DFT results

Calculations on rhombohedral HfSn3S7Se (R3m) (-2.4% (0001) biaxial strain, out-of-plane dimension fixed) with MACE-MPA-0 (machine-learned potential) yield a strain energy of 8.989 meV atom⁻¹ and an average in-plane stress (tensile positive) of -2.651 GPa.